Simulation summary

With r2SCAN meta-GGA, we obtain for the La-Cu-Ga compound LaCuGa in Imm2 an E_form of -0.51 eV/atom. With HSE06 hybrid DFT, we obtain for the V-Os compound V2Os in P-3m1 an electronic density of states near the Fermi level (within about 0.2 eV) of 0.331 states/eV per atom, a Hill-averaged shear modulus GH of 151.5 GPa, a Hill Young's modulus EH of 388.5 GPa, an elastic tensor component C11 of 490.6 GPa, an elastic tensor component C12 of 187.4 GPa and an elastic tensor component C13 of 212.6 GPa. With HSE06 hybrid DFT, we obtain for Nb2TaMo in Cmm2 an electronic density of states near the Fermi level (within about 0.2 eV) of 0.841 states/eV per atom and an average electron speed at the Fermi level of 5.472 10⁵ m/s. Calculations on Pb3ZnSTe2Se in Pm with HSE06 hybrid DFT yield an E_form of -0.48 eV/atom. With HSE06+D3, we obtain for HfSe2Br2 in C2/m a calculated band gap Eg of 2.15 eV. With HSE12s, we obtain for the Pd-Pt-Sn compound Pd2PtSn in P4/mmm a cell volume per atom of 15.9 Å^3/atom. With HSE06 hybrid DFT, we obtain for europium zinc gallium silicide (EuZn2GaSi) in I4mm an electronic density of states near the Fermi level (within about 0.2 eV) of 0.199 states/eV per atom, a spin polarization around the Fermi energy of -1.96 %, a Hill-averaged shear modulus GH of 54.79 GPa, a Hill Young's modulus EH of 128.0 GPa, an elastic tensor component C11 of 125.2 GPa and an elastic tensor component C12 of 27.88 GPa. With DFT-LDA, we obtain for titanium vanadium germanide (TiVGe4) in F222 a cell volume per atom of 14.5 Å^3/atom.